1. Na2SeO (space group P4/mmm), (110) surface, 6.2 Å film: DFT-PBE surface energy 0.28 J/m2